DFT results

gaseous [Mg(SMe)2]2 was studied in PBE0-D3(BJ), where its shortest Mg-S distance (centre to ligand) equals 2.308 Å, its longest Mg-S distance (centre to ligand) equals 2.604 Å, its intrinsic atomic orbital charge on the central Mg equals 1.42 e, its Bader charge on the central Mg equals 1.63 e and its distance between the two central atoms equals 2.756 Å.